With r2SCAN, we obtain for a neutral N vacancy in NaTaN2 [R-3m] (28-atom cell) a mean outward NN displacement Δr around the defect of 0.155 Å and a maximum change in position of a host atom of 0.163 Å.
With r2SCAN, we obtain for neutral antisite iron on the sulfur sublattice (Fe_S) in iron pyrite (FeS2) (24-atom cell) a mean outward NN displacement Δr around the defect of 0.021 Å and a maximum change in position of a host atom of 0.032 Å.
Calculations on a neutral vacant hafnium site (Vac_Hf) in HfSnO4 [No. 65] (24-atom cell) with PBEsol yield a mean outward NN displacement Δr around the defect of 0.145 Å and a maximum change in position of a host atom of 0.170 Å.
With PBEsol, we obtain for a neutral Co vacancy in Co2NiSi6 [P-3m1] (36-atom cell) a mean outward NN displacement Δr around the defect of -0.054 Å and a maximum change in position of a host atom of 0.167 Å.
Calculations on a neutral vacant lead site (Vac_Pb) in CdPbTe2 [No. 166] (28-atom cell) with PBEsol yield a mean outward NN displacement Δr around the defect of 0.053 Å and a maximum change in position of a host atom of 0.095 Å.
With PBE, we obtain for neutral antisite nickel on the indium sublattice (Ni_In) in BiInNi3 [No. 187] (30-atom cell) a mean outward NN displacement Δr around the defect of -0.102 Å and a maximum change in position of a host atom of 0.110 Å.
Calculations on neutral antisite indium on the scandium sublattice (In_Sc) (site 1 of 2) in GaInSc2O6 [No. 146] (40-atom cell) with PBEsol yield a mean outward NN displacement Δr around the defect of 0.051 Å and a maximum change in position of a host atom of 0.069 Å.
With PBEsol, we obtain for a neutral N vacancy (site 3 of 4) in B3N2P [Cm] (36-atom cell) a mean outward NN displacement Δr around the defect of -0.348 Å and a maximum change in position of a host atom of 1.510 Å.
Calculations on neutral antisite iridium on the platinum sublattice (Ir_Pt) (next to 2 Pd, 2 Pt and 6 Si) in PdPt2IrSi4 [No. 6] (32-atom cell) with PBE yield a mean outward NN displacement Δr around the defect of -0.021 Å and a maximum change in position of a host atom of 0.061 Å.
With PBE, we obtain for neutral antisite zinc on the cadmium sublattice (Zn_Cd) in ZnCdSeTe [No. 8] (under +2.25% of biaxial strain in the (11-20) plane (on the ordered crystal's own axes), 32-atom cell) a mean outward NN displacement Δr around the defect of -0.150 Å and a maximum change in position of a host atom of 0.150 Å.
With PBEsol, we obtain for a neutral vacant nitrogen site (Vac_N) (site 1 of 6) in Al3GaIn2N6 [No. 8] (36-atom cell) a mean outward NN displacement Δr around the defect of 0.020 Å and a maximum change in position of a host atom of 0.251 Å.
With r2SCAN, we obtain for neutral antisite phosphorus on the gallium sublattice (P_Ga) (next to 1 As and 3 P) in Ga2In4P3As3 [No. 8] (36-atom cell) a mean outward NN displacement Δr around the defect of 0.025 Å and a maximum change in position of a host atom of 0.293 Å.
Calculations on a neutral Ga vacancy (next to 3 N) in Ga4N2PAs [P3m1] (32-atom cell) with PBE yield a mean outward NN displacement Δr around the defect of 0.233 Å and a maximum change in position of a host atom of 0.424 Å.
With PBE, we obtain for a neutral S vacancy in CuInSSe [R3m] (28-atom cell) a mean outward NN displacement Δr around the defect of 0.221 Å and a maximum change in position of a host atom of 1.142 Å.
Calculations on a neutral vacant scandium site (Vac_Sc) in GaSc4Y3N8 [No. 47] (32-atom cell) with PBEsol yield a mean outward NN displacement Δr around the defect of 0.207 Å and a maximum change in position of a host atom of 0.311 Å.
Calculations on neutral antisite zirconium on the silicon sublattice (Zr_Si) (site 3 of 3) in ZrSi5C6 [No. 146] (24-atom cell) with PBE yield a mean outward NN displacement Δr around the defect of 0.249 Å and a maximum change in position of a host atom of 0.326 Å.
Calculations on a neutral P vacancy in GaAlPSb [R3m] (28-atom cell) with PBE yield a mean outward NN displacement Δr around the defect of -0.529 Å and a maximum change in position of a host atom of 2.059 Å.
With PBEsol, we obtain for a neutral vacant hafnium site (Vac_Hf) in hafnium oxysulfide [No. 198] (24-atom cell) a mean outward NN displacement Δr around the defect of 0.131 Å and a maximum change in position of a host atom of 0.153 Å.
Calculations on a neutral vacant barium site (Vac_Ba) in cubic barium zirconate (40-atom cell) with PBE yield a mean outward NN displacement Δr around the defect of 0.110 Å and a maximum change in position of a host atom of 0.110 Å.
Calculations on a neutral vacant tin site (Vac_Sn) in SnPb2Se3 [No. 164] (24-atom cell) with r2SCAN yield a mean outward NN displacement Δr around the defect of 0.024 Å and a maximum change in position of a host atom of 0.106 Å.
Calculations on neutral antisite niobium on the indium sublattice (Nb_In) in InAlNb6 [No. 200] (32-atom cell) with r2SCAN yield a mean outward NN displacement Δr around the defect of -0.036 Å and a maximum change in position of a host atom of 0.043 Å.
Calculations on neutral antisite phosphorus on the arsenic sublattice (P_As) (next to 4 Al) in Al2GaPAs2 [No. 156] (24-atom cell) with PBE yield a mean outward NN displacement Δr around the defect of -0.059 Å and a maximum change in position of a host atom of 0.067 Å.
Calculations on a neutral Se vacancy (site 6 of 9) in Cd10SSe9 [P1] (40-atom cell) with PBEsol yield a mean outward NN displacement Δr around the defect of -0.275 Å and a maximum change in position of a host atom of 0.801 Å.
Calculations on a neutral Al-on-In antisite (site 1 of 3) in In3Al3As2Sb4 [P3m1] (48-atom cell) with r2SCAN yield a mean outward NN displacement Δr around the defect of -0.130 Å and a maximum change in position of a host atom of 0.159 Å.
With PBE, we obtain for a neutral vacant germanium site (Vac_Ge) in Li2GeTeO6 [No. 146] (40-atom cell) a mean outward NN displacement Δr around the defect of 0.139 Å and a maximum change in position of a host atom of 0.417 Å.
With r2SCAN, we obtain for a neutral O vacancy (site 6 of 6) in MgZnGe4O10 [Amm2] (48-atom cell) a mean outward NN displacement Δr around the defect of 0.064 Å and a maximum change in position of a host atom of 0.782 Å.
With r2SCAN, we obtain for a neutral vacant arsenic site (Vac_As) (site 4 of 6) in AlGa5As6 [No. 6] (24-atom cell) a mean outward NN displacement Δr around the defect of -0.128 Å and a maximum change in position of a host atom of 0.478 Å.
Calculations on neutral antisite iron on the nickel sublattice (Fe_Ni) in Ni2PdPt3Fe2 [No. 65] (32-atom cell) with PBE yield a mean outward NN displacement Δr around the defect of 0.006 Å and a maximum change in position of a host atom of 0.015 Å.
With PBE, we obtain for a neutral vacant magnesium site (Vac_Mg) (site 1 of 7) in Mg14SiBi [No. 38] (32-atom cell) a mean outward NN displacement Δr around the defect of -0.044 Å and a maximum change in position of a host atom of 0.074 Å.
Calculations on a neutral vacant carbon site (Vac_C) (site 4 of 5) in MoSi4C5 [No. 160] (40-atom cell) with PBEsol yield a mean outward NN displacement Δr around the defect of 0.047 Å and a maximum change in position of a host atom of 0.053 Å.
Calculations on neutral antisite yttrium on the scandium sublattice (Y_Sc) in InSc4Y3N8 [No. 47] (32-atom cell) with PBEsol yield a mean outward NN displacement Δr around the defect of 0.071 Å and a maximum change in position of a host atom of 0.087 Å.
Calculations on a neutral vacant oxygen site (Vac_O) (site 2 of 2) in GeSiO4 [No. 20] (24-atom cell) with PBEsol yield a mean outward NN displacement Δr around the defect of -0.285 Å and a maximum change in position of a host atom of 0.563 Å.